r2SCAN gives the MnFeAl₂ (101) surface (space group I4/mmm) (half a layer of Mn termination above Al) an E_vac − EF of 4.00 eV.